First-principles data

Compound, Symmetry, Functional, Net magnetic moment [μB/atom]
tetraphosphorus hexaoxide, I-43m, r²SCAN+rVV10, 0.0
Li5Ni2CoMn2O10, P1, r²SCAN+U+rVV10, 0.0